With r²SCAN ΔSCF, we obtain for the S-Be pair (S_As–Be_Ga) in CuAu-I ordered InGaAs2 in P-4m2 (In and Ga in alternate (001) planes (the real alloy is mostly random), charge 0, atom: S with 1 Be at 2.31 Å, 1 Ga at 2.51 Å and 2 In at 2.64 Å, part of the defect) (remark: such values missed their lab check, which had only other elements; one k-point can split like atoms by about 0.3 eV) a S 2p core-level binding energy shift relative to substitutional S on the As site in charge state +1 of -0.24 eV, an initial-state contribution to the S 2p core-level shift relative to substitutional S on the As site in charge state +1 of -0.32 eV and a core-hole screening contribution to the S 2p binding-energy shift with respect to substitutional S_As with charge +1 of 0.08 eV.
Calculations on the S-Mg pair (S_O–Mg_Hf) in monoclinic HfO2 in P2_1/c (charge 0, on the O site with 3 Hf at 2.04 to 2.14 Å, atom: S with 1 O at 1.70 Å, 3 Hf at 2.50 to 2.65 Å and 1 Mg at 2.66 Å, part of the defect) with PBEsol ΔSCF on r²SCAN geometries (remark: such values missed their lab check, which had only other elements) yield a S 2p core-level binding energy shift relative to substitutional S on the O site in charge state 0 of 2.37 eV.
With PBEsol ΔSCF on r²SCAN geometries, we obtain for a S antisite on the Zn site (S_Zn) in zinc-blende ZnS (charge +2, atom: S with 3 S at 1.99 to 2.45 Å, part of the defect) (remark: such values missed their lab check, which had only other elements) a change in sulfur 2p binding energy from its perfect-crystal value of 2.00 eV.